Relaxed structures from a DFT study of interstitial H at the Sb core of the 90° Shockley partial in GaSb (F-43m)

They can include metastable forms and reference structures, such as a clean host or a free molecule. Learned potentials proposed many of the starting structures, and made any amorphous part.

The defect in the dipole's cell (Ga288HSb288, charge +1), relaxed in r2SCAN:
577
Lattice="21.2393 -21.3152 0.0118 23.7565 21.3152 -0.032 0 0 17.3492" pbc="T T T"
Sb 22.115 -18.205 0.007
Ga 24.593 -17.306 0.01
Sb 24.481 -14.648 0.008
Ga 19.475 -13.75 0.01
Ga 26.949 -13.714 0.003
Sb 11.881 -11.1 0.014
Sb 19.439 -11.086 0.008
Sb 26.915 -11.072 0.003
Ga 21.948 -10.205 0.007
Sb 29.426 -7.559 0.002
Sb 21.983 -7.543 0.01
Ga 24.491 -6.653 0.009
Ga 31.92 -6.7 0.02
Ga 9.309 -6.624 0.013
Ga 16.98 -6.647 0.002
Sb 31.965 -4.052 0.021
Sb 9.217 -3.955 0.016
Sb 17.105 -3.984 -0.001
Sb 24.614 -3.991 0.013
Ga 4.155 -3.104 0.012
Ga 19.656 -3.11 0.009
Ga 27.128 -3.099 0.011
Sb 20.016 -0.462 0.013
Ga 22.536 0.45 0.01
Ga 1.236 0.452 0.022
Sb 22.86 3.1 0.006
Sb 38.347 3.056 -0.018
Sb 15.52 3.23 0.003
Ga 33.071 3.919 0.038
Ga 25.386 4.002 0.008
Ga 40.84 4.014 -0.022
Ga 17.998 4.051 0.005
Sb 33.095 6.609 0.004
Sb 18.071 6.684 0.006
Sb 25.506 6.663 0.003
Ga 28.03 7.541 0.007
Ga 35.627 7.518 -0.016
Ga 20.555 7.562 -0.001
Sb 13.118 10.188 -0.009
Sb 20.579 10.211 -0.001
Sb 28.068 10.208 -0.002
Ga 15.617 11.019 0.009
Ga 23.067 11.106 -0.009
Ga 30.585 11.093 0.006
Sb 15.597 13.649 0.032
Sb 23.028 13.765 -0.017
Sb 30.56 13.766 -0.01
Ga 25.522 14.655 -0.017
Sb 25.413 17.316 -0.027
Ga 34.472 -3.279 0.145
Sb 3.777 -0.445 0.092
Ga 8.598 0.434 0.079
Ga 14.944 0.67 0.339
Sb 35.008 -0.693 0.57
Ga 12.656 0.661 1.341
Sb 37.649 -0.66 1.874
Sb 13.228 -3.863 2.005
Sb 11.873 3.151 2.029
Ga 13.173 -6.554 2.094
Ga 38.008 -3.278 2.146
Ga 15.855 -3.049 2.145
Ga 26.323 0.448 2.148
Ga 42.525 0.471 2.123
Ga 36.929 3.847 2.148
Ga 7.031 4.059 2.121
Ga 14.288 4.141 2.135
Sb 36.882 6.56 2.146
Ga 9.415 7.592 2.104
Sb 21.656 17.288 2.137
Ga 24.126 18.193 2.139
Sb 23.786 20.854 2.146
Sb 18.381 -18.195 2.169
Ga 20.871 -17.293 2.177
Sb 20.745 -14.639 2.175
Sb 28.184 -14.616 2.155
Ga 15.65 -13.8 2.173
Ga 23.238 -13.752 2.173
Sb 15.648 -11.11 2.167
Sb 23.198 -11.095 2.172
Sb 30.622 -11.093 2.151
Ga 33.119 -10.269 2.169
Ga 10.623 -10.17 2.188
Ga 18.17 -10.209 2.179
Ga 25.688 -10.195 2.175
Sb 33.104 -7.641 2.183
Sb 10.636 -7.47 2.177
Sb 18.211 -7.535 2.187
Sb 25.719 -7.542 2.176
Ga 35.603 -6.863 2.232
Ga 20.739 -6.658 2.182
Ga 28.214 -6.658 2.171
Sb 5.459 -3.968 2.19
Sb 20.87 -3.993 2.191
Sb 28.318 -4.002 2.181
Ga 23.4 -3.094 2.183
Ga 30.822 -3.137 2.201
Ga 7.968 -3.025 2.226
Sb 31.083 -0.477 2.195
Sb 16.405 -0.431 2.244
Sb 23.754 -0.445 2.175
Ga 18.897 0.443 2.207
Ga 5.083 0.46 2.245
Sb 34.278 3.02 2.249
Sb 4.592 3.104 2.168
Sb 19.152 3.099 2.175
Sb 26.645 3.101 2.165
Ga 21.649 3.996 2.174
Ga 29.217 3.953 2.181
Sb 29.3 6.633 2.167
Sb 21.768 6.655 2.168
Sb 14.351 6.754 2.172
Ga 31.843 7.497 2.196
Ga 16.85 7.553 2.176
Ga 24.268 7.557 2.169
Sb 16.856 10.186 2.185
Sb 24.309 10.219 2.163
Sb 31.87 10.195 2.172
Ga 19.334 11.083 2.166
Ga 26.815 11.112 2.162
Sb 19.293 13.732 2.16
Sb 26.792 13.778 2.156
Ga 21.769 14.633 2.152
Ga 29.301 14.678 2.162
Sb 35.585 -4.25 2.303
Sb 7.672 -0.36 2.412
Ga 33.541 0.454 2.417
H 36.055 -0.724 3.929
Sb 12.668 -0.38 3.871
Ga 12.073 -2.979 4.225
Sb 41.262 -0.465 4.238
Ga 38.691 0.43 4.176
Ga 10.674 4.105 4.228
Sb 22.123 -18.2 4.345
Ga 24.601 -17.3 4.348
Sb 16.962 -14.656 4.337
Sb 24.477 -14.648 4.343
Ga 19.472 -13.762 4.341
Ga 26.957 -13.757 4.338
Sb 11.881 -11.117 4.349
Sb 19.442 -11.099 4.341
Sb 26.907 -11.108 4.34
Ga 14.389 -10.166 4.326
Ga 21.949 -10.213 4.341
Ga 29.39 -10.232 4.326
Sb 21.99 -7.553 4.343
Sb 29.39 -7.596 4.341
Sb 14.409 -7.47 4.301
Ga 31.878 -6.773 4.35
Ga 24.493 -6.651 4.344
Sb 39.216 -4.068 4.349
Sb 24.622 -3.995 4.344
Ga 4.122 -3.117 4.346
Sb 3.759 -0.456 4.348
Sb 27.463 -0.453 4.35
Ga 1.25 0.461 4.322
Sb 15.439 3.1 4.28
Sb 22.872 3.101 4.338
Sb 38.309 3.075 4.306
Sb 8.201 3.227 4.323
Ga 17.927 3.978 4.336
Ga 25.401 3.999 4.334
Ga 40.827 3.997 4.298
Sb 18.041 6.633 4.342
Sb 10.652 6.736 4.258
Sb 25.52 6.666 4.33
Ga 20.53 7.527 4.335
Ga 35.624 7.494 4.328
Ga 13.128 7.599 4.339
Ga 28.044 7.556 4.328
Sb 13.117 10.224 4.342
Sb 20.565 10.182 4.33
Sb 28.091 10.231 4.325
Ga 23.053 11.089 4.331
Ga 30.614 11.137 4.331
Sb 23.016 13.748 4.323
Sb 30.623 13.829 4.322
Ga 18.054 14.598 4.336
Ga 25.508 14.64 4.32
Sb 25.389 17.299 4.311
Ga 20.414 18.196 4.301
Ga 16.953 -6.612 4.352
Ga 9.39 -6.506 4.353
Sb 31.861 -4.149 4.393
Sb 17.044 -3.938 4.364
Sb 9.413 -3.793 4.355
Ga 19.617 -3.09 4.352
Ga 27.13 -3.097 4.356
Sb 19.982 -0.441 4.425
Ga 15.151 0.428 4.394
Ga 22.531 0.449 4.364
Sb 30.433 3.039 4.376
Ga 33.035 3.877 4.441
Sb 33.092 6.578 4.392
Ga 15.623 11.028 4.362
Sb 15.603 13.654 4.392
Ga 34.328 -3.377 4.455
Ga 30.005 0.382 4.474
Sb 34.454 -0.742 4.6
Ga 8.787 0.659 4.68
Ga 11.07 0.647 5.691
Ga 42.504 0.455 6.419
Sb 11.824 3.136 6.375
Ga 9.426 7.581 6.446
Sb 18.354 -18.206 6.505
Ga 20.851 -17.306 6.512
Sb 20.734 -14.648 6.514
Sb 28.184 -14.607 6.522
Ga 15.687 -13.758 6.504
Ga 23.23 -13.762 6.514
Sb 15.665 -11.084 6.491
Sb 23.189 -11.103 6.513
Sb 30.63 -11.095 6.49
Ga 10.622 -10.178 6.516
Ga 18.184 -10.203 6.506
Ga 25.679 -10.203 6.505
Ga 33.117 -10.238 6.519
Sb 25.707 -7.551 6.514
Sb 33.108 -7.61 6.528
Sb 10.634 -7.479 6.518
Sb 18.223 -7.538 6.503
Ga 20.747 -6.661 6.508
Ga 28.202 -6.668 6.512
Ga 13.167 -6.56 6.49
Sb 5.434 -4.001 6.504
Sb 20.875 -4.002 6.505
Sb 28.295 -4.023 6.528
Sb 13.216 -3.866 6.478
Ga 37.972 -3.15 6.5
Ga 7.932 -3.05 6.503
Ga 23.401 -3.103 6.51
Ga 30.751 -3.057 6.535
Sb 23.74 -0.454 6.517
Sb 31.414 -0.519 6.513
Sb 37.734 -0.483 6.451
Ga 26.25 0.463 6.502
Sb 4.592 3.12 6.507
Sb 19.128 3.086 6.509
Sb 26.622 3.11 6.51
Ga 37.006 3.949 6.512
Ga 14.308 4.003 6.465
Ga 21.64 3.98 6.501
Ga 29.177 3.999 6.513
Ga 7.043 4.072 6.519
Sb 21.763 6.644 6.503
Sb 36.937 6.627 6.494
Sb 14.331 6.653 6.487
Sb 29.28 6.664 6.507
Ga 16.821 7.518 6.51
Ga 24.267 7.541 6.498
Ga 31.818 7.531 6.53
Sb 16.847 10.16 6.527
Sb 24.306 10.204 6.496
Sb 31.861 10.216 6.507
Ga 19.33 11.055 6.498
Ga 26.812 11.093 6.494
Sb 19.301 13.703 6.489
Sb 26.781 13.758 6.487
Ga 21.767 14.639 6.489
Ga 29.288 14.65 6.485
Sb 21.659 17.3 6.477
Ga 24.133 18.204 6.48
Sb 23.811 20.869 6.462
Ga 35.602 -6.799 6.57
Sb 35.577 -4.171 6.618
Ga 15.808 -3.012 6.555
Sb 7.339 -0.432 6.61
Ga 18.672 0.445 6.585
Ga 4.861 0.458 6.551
Sb 34.48 3.013 6.604
Sb 16.069 -0.352 6.738
Ga 35.222 0.437 6.859
Sb 11.066 -0.413 8.203
Ga 29.986 0.392 8.516
Sb 14.44 -7.522 8.637
Sb 39.21 -4.106 8.64
Ga 11.721 -3.009 8.551
Sb 41.41 -0.471 8.63
Ga 38.936 0.439 8.576
Ga 10.69 4.086 8.56
Sb 10.644 6.715 8.612
Ga 13.132 7.556 8.65
Sb 25.415 17.314 8.648
Ga 20.407 18.176 8.649
Sb 22.116 -18.205 8.682
Ga 24.594 -17.306 8.684
Sb 16.966 -14.64 8.679
Sb 24.481 -14.648 8.682
Ga 19.474 -13.751 8.684
Ga 26.949 -13.714 8.677
Sb 11.875 -11.111 8.688
Sb 19.436 -11.088 8.682
Sb 26.914 -11.072 8.677
Ga 14.396 -10.203 8.664
Ga 21.944 -10.207 8.681
Ga 29.407 -10.205 8.658
Sb 29.423 -7.562 8.675
Sb 21.976 -7.548 8.684
Ga 16.976 -6.651 8.675
Ga 24.481 -6.657 8.682
Ga 31.913 -6.698 8.694
Ga 9.309 -6.625 8.686
Sb 31.939 -4.055 8.688
Sb 9.218 -3.956 8.689
Sb 17.1 -3.988 8.671
Sb 24.595 -3.999 8.69
Ga 4.156 -3.104 8.686
Ga 19.65 -3.114 8.679
Ga 27.098 -3.097 8.68
Sb 20.004 -0.465 8.68
Sb 27.44 -0.452 8.663
Ga 1.242 0.453 8.702
Ga 22.518 0.451 8.667
Sb 30.423 3.045 8.662
Sb 8.266 3.112 8.658
Sb 22.857 3.1 8.676
Sb 38.344 3.057 8.67
Sb 15.521 3.229 8.676
Ga 33.029 3.865 8.72
Ga 18 4.048 8.677
Ga 25.384 4.001 8.675
Ga 40.837 4.016 8.655
Sb 33.086 6.572 8.683
Sb 18.072 6.682 8.679
Sb 25.505 6.663 8.675
Ga 28.027 7.544 8.678
Ga 35.612 7.503 8.657
Ga 20.557 7.559 8.671
Sb 13.122 10.186 8.656
Sb 20.58 10.208 8.672
Sb 28.067 10.211 8.671
Ga 15.612 11.039 8.694
Ga 23.068 11.104 8.664
Ga 30.585 11.092 8.679
Sb 15.587 13.674 8.728
Sb 23.029 13.762 8.657
Sb 30.56 13.765 8.663
Ga 18.059 14.569 8.651
Ga 25.523 14.654 8.657
Ga 34.44 -3.286 8.831
Sb 3.781 -0.445 8.768
Ga 8.599 0.434 8.752
Ga 14.948 0.669 9.01
Sb 34.938 -0.703 9.302
Ga 12.658 0.66 10.014
Sb 37.591 -0.662 10.562
Sb 13.228 -3.863 10.679
Sb 11.875 3.151 10.702
Sb 18.385 -18.195 10.843
Sb 20.745 -14.639 10.848
Sb 28.184 -14.618 10.828
Ga 15.646 -13.802 10.847
Ga 23.237 -13.754 10.847
Sb 15.644 -11.112 10.842
Sb 23.194 -11.097 10.846
Sb 30.624 -11.097 10.822
Ga 33.126 -10.286 10.836
Ga 25.684 -10.2 10.849
Sb 33.111 -7.662 10.84
Sb 10.635 -7.47 10.85
Sb 25.71 -7.548 10.849
Ga 28.205 -6.666 10.841
Ga 13.172 -6.555 10.768
Sb 28.298 -4.011 10.844
Ga 37.999 -3.271 10.821
Ga 15.854 -3.049 10.819
Sb 31.029 -0.481 10.785
Ga 26.214 0.462 10.818
Ga 42.539 0.472 10.81
Sb 4.593 3.104 10.842
Sb 19.153 3.096 10.848
Sb 26.623 3.105 10.844
Ga 36.919 3.85 10.826
Ga 21.649 3.994 10.848
Ga 29.197 3.968 10.841
Ga 7.032 4.058 10.795
Ga 14.29 4.14 10.809
Sb 29.29 6.642 10.844
Sb 36.875 6.561 10.821
Sb 21.769 6.652 10.842
Sb 14.351 6.753 10.845
Ga 16.851 7.55 10.848
Ga 9.416 7.589 10.777
Ga 24.268 7.556 10.842
Sb 24.31 10.218 10.837
Sb 31.868 10.192 10.844
Ga 19.336 11.079 10.841
Ga 26.815 11.113 10.836
Sb 19.297 13.727 10.834
Sb 26.793 13.778 10.829
Ga 21.773 14.629 10.828
Ga 29.302 14.679 10.835
Sb 21.661 17.284 10.814
Ga 24.13 18.191 10.814
Sb 23.796 20.853 10.828
Ga 20.874 -17.292 10.851
Ga 10.62 -10.171 10.86
Ga 18.166 -10.212 10.853
Sb 18.205 -7.538 10.862
Ga 35.589 -6.821 10.935
Ga 20.731 -6.662 10.855
Sb 5.461 -3.968 10.863
Sb 20.854 -3.998 10.867
Ga 23.378 -3.098 10.855
Ga 30.795 -3.143 10.866
Ga 7.97 -3.025 10.899
Sb 16.405 -0.431 10.92
Sb 23.682 -0.444 10.858
Ga 18.898 0.44 10.881
Ga 5.088 0.46 10.92
Sb 34.271 2.991 10.938
Ga 31.838 7.492 10.864
Sb 16.858 10.183 10.857
Sb 35.557 -4.192 11.016
Sb 7.675 -0.36 11.086
Ga 33.495 0.429 11.218
Sb 12.669 -0.38 12.546
Ga 38.663 0.444 12.825
Ga 12.075 -2.978 12.9
Sb 41.239 -0.467 12.899
Ga 29.869 0.432 12.947
Ga 10.674 4.103 12.902
Sb 10.652 6.734 12.933
Sb 22.124 -18.202 13.019
Ga 24.602 -17.302 13.023
Sb 16.963 -14.653 13.01
Sb 24.474 -14.652 13.017
Ga 19.473 -13.762 13.014
Ga 26.954 -13.765 13.012
Sb 11.878 -11.112 13.022
Sb 19.44 -11.1 13.015
Sb 26.901 -11.118 13.012
Ga 29.385 -10.251 12.998
Ga 14.388 -10.165 13
Ga 21.948 -10.216 13.015
Sb 21.984 -7.555 13.016
Sb 29.377 -7.619 13.008
Sb 14.407 -7.469 12.976
Ga 31.878 -6.848 13.009
Ga 24.486 -6.657 13.015
Ga 16.952 -6.613 13.028
Ga 9.391 -6.505 13.027
Sb 31.871 -4.232 13.008
Sb 39.219 -4.075 13.013
Sb 24.604 -4 13.016
Sb 17.041 -3.939 13.041
Sb 9.414 -3.792 13.03
Ga 4.125 -3.118 13.02
Ga 19.612 -3.091 13.032
Ga 27.109 -3.107 13.011
Sb 3.767 -0.457 13.024
Sb 27.371 -0.451 13.002
Ga 1.26 0.461 12.999
Sb 15.439 3.101 12.956
Sb 22.864 3.103 13.018
Sb 30.425 3.056 13.037
Sb 38.315 3.087 12.973
Sb 8.201 3.225 12.998
Ga 17.929 3.974 13.01
Ga 25.39 4.007 13.01
Ga 40.835 4.001 12.97
Sb 18.042 6.628 13.014
Sb 25.516 6.672 13.009
Ga 20.531 7.524 13.01
Ga 35.621 7.502 13
Ga 13.129 7.594 13.013
Ga 28.039 7.563 13.004
Sb 13.117 10.218 13.016
Sb 20.567 10.179 13.004
Sb 28.09 10.237 13.002
Ga 15.623 11.021 13.033
Ga 23.055 11.086 13.006
Ga 30.614 11.14 13.002
Sb 23.02 13.746 12.997
Sb 30.624 13.831 12.996
Ga 18.058 14.591 13.008
Ga 25.511 14.639 12.995
Sb 25.394 17.298 12.985
Ga 20.413 18.195 12.972
Sb 19.967 -0.441 13.112
Ga 15.153 0.428 13.071
Ga 22.508 0.452 13.06
Ga 33.048 3.885 13.117
Sb 33.087 6.585 13.065
Sb 15.607 13.648 13.062
Ga 34.287 -3.299 13.183
Ga 8.789 0.659 13.355
Sb 33.789 -0.703 13.678
Ga 11.071 0.646 14.367
Sb 31.164 -0.666 14.967
Sb 37.687 -0.509 15.052
Ga 42.497 0.454 15.077
Sb 11.823 3.136 15.051
Ga 14.308 4.004 15.142
Ga 9.425 7.576 15.121
Sb 21.662 17.299 15.146
Sb 23.807 20.869 15.129
Sb 18.356 -18.207 15.176
Ga 20.853 -17.307 15.185
Sb 20.732 -14.65 15.188
Sb 28.182 -14.609 15.197
Ga 23.228 -13.766 15.188
Ga 15.697 -13.747 15.178
Sb 15.67 -11.075 15.165
Sb 23.184 -11.108 15.187
Sb 30.628 -11.101 15.165
Ga 33.118 -10.253 15.197
Ga 10.623 -10.173 15.191
Ga 18.189 -10.198 15.181
Ga 25.674 -10.216 15.179
Sb 25.695 -7.566 15.185
Sb 33.108 -7.627 15.204
Sb 10.635 -7.476 15.193
Sb 18.226 -7.534 15.179
Ga 35.6 -6.815 15.233
Ga 20.749 -6.659 15.184
Ga 28.19 -6.706 15.181
Ga 13.168 -6.558 15.165
Sb 28.253 -4.062 15.187
Sb 5.435 -4.001 15.18
Sb 20.877 -3.999 15.184
Sb 13.216 -3.864 15.154
Ga 30.745 -3.267 15.162
Ga 37.966 -3.175 15.159
Ga 7.933 -3.051 15.179
Ga 23.404 -3.101 15.189
Ga 15.808 -3.011 15.233
Sb 23.744 -0.451 15.204
Ga 4.864 0.457 15.228
Ga 26.254 0.473 15.192
Sb 4.592 3.119 15.182
Sb 19.126 3.087 15.188
Sb 26.617 3.119 15.186
Ga 21.637 3.982 15.182
Ga 29.17 4 15.177
Ga 37.033 3.982 15.18
Ga 7.043 4.07 15.194
Sb 21.762 6.646 15.181
Sb 14.329 6.654 15.164
Sb 29.28 6.666 15.18
Sb 36.946 6.652 15.165
Ga 16.823 7.51 15.181
Ga 24.265 7.543 15.178
Ga 31.816 7.544 15.2
Sb 16.85 10.149 15.194
Sb 24.306 10.206 15.174
Sb 31.859 10.225 15.18
Ga 19.331 11.052 15.172
Ga 26.813 11.094 15.172
Sb 19.305 13.7 15.162
Sb 26.782 13.759 15.164
Ga 21.77 14.638 15.161
Ga 29.289 14.65 15.16
Ga 24.134 18.204 15.152
Sb 35.572 -4.186 15.283
Sb 7.341 -0.433 15.286
Ga 18.668 0.446 15.273
Sb 34.515 3.052 15.278
Sb 16.067 -0.351 15.418
Ga 35.253 0.474 15.527
Sb 11.066 -0.413 16.88
Ga 11.72 -3.009 17.227
Ga 38.912 0.431 17.179
Ga 10.689 4.086 17.235
Ga 14.402 -10.196 17.339
Ga 29.409 -10.204 17.334
Sb 14.443 -7.516 17.313
Sb 39.212 -4.105 17.307
Sb 27.549 -0.456 17.291
Sb 41.396 -0.47 17.284
Ga 30.134 0.446 17.272
Sb 8.265 3.112 17.334
Sb 30.471 3.091 17.318
Sb 10.643 6.714 17.288
Ga 13.13 7.558 17.329
Ga 18.06 14.568 17.321
Ga 20.408 18.177 17.316
Sb 16.968 -14.64 17.353
